Simulation summary

Within r²SCAN, BeCd3Se2Te2 (Pmm2) (on the lattice of BeMg3Se2Te2) is found to have a lowest optical phonon at the zone centre (negative if imaginary) of 21.55 cm⁻¹.
Within r²SCAN, BIn3P3Sb (Amm2) is found to have a volume of 24 Å³/atom.